With hybrid DFT (HSE06), we obtain for a substitutional Ag impurity at the Pt site (Ag_Pt) in Y2Pt (space group Pnma, #62) (1 out of 8) a substitution energy E_sub of 2.50 eV.

Calculations on Hf4IrAs (space group P4/mcc, #124) with PET-OMat-S (machine-learned potential) yield a lowest optical phonon frequency at Γ (imaginary shown as negative) of 71.59 1/cm.

With DFT (PBEsol), we obtain for the (110) surface of Hf4RhCu (space group P4/mmm) (9.0 Å film) an electronic DOS in a window of about ±0.2 eV centered on the Fermi energy of 0.812 states/eV per atom.

With HSEsol, we obtain for a (11-20)-oriented surface of Bi2SbTe (space group R-3m, #166) (11.5 Å slab) a calculated band gap of 0.00 eV.

Calculations on a (001)-oriented surface of ScNiGa2 (space group Cmcm, #63) (9.6 Å slab) with DFT (r2SCAN) yield an electron work function of 4.34 eV.

Calculations on a neutral O vacancy (V_O) (5-fold site) in Li3BiO4 (space group P2/c, #13) (32-atom supercell, referenced to the pure elements) with vdW-DF-cx (remark: doubtful: it includes the strain energy of another functional's geometry) yield an energy of formation of 2.41 eV.

With DFT (r2SCAN), we obtain for a substitutional Ca impurity at the Ba site (Ca_Ba) (17-fold site) in Ba3Ag8Ga3 (space group P-1, #2) (1 out of 6) an electronic DOS in a window of about ±0.4 eV centered on the Fermi energy of 0.449 states/eV per atom.

Calculations on an isolated sheet of WMoS3Te (space group Cm, #8) (thickness 1 layer) with DFT-LDA (remark: doubtful) yield an electron affinity (EA) of 4.78 eV.

Calculations on PdAu4Al (space group Amm2, #38) with DFT (PBEsol) (remark: without LO-TO splitting) yield an ω_max(Γ) of 211 1/cm.

Calculations on a (11-20)-oriented surface of CaCu2S2 (space group P-3m1, #164) (3.8 Å slab) with EV93 yield a valence band maximum below the vacuum level of 3.50 eV.

Calculations on the (110) surface of Ta5W4Cu (space group P4/mmm) (9.1 Å film) with r2SCAN+SOC yield a calculated band gap of 0.00 eV.

With DFT (PBEsol), we obtain for a neutral Rb vacancy (V_Rb) in RbAlSbH (space group R3m, #160) (32-atom supercell, referenced to the pure elements) an energy of formation of 2.31 eV.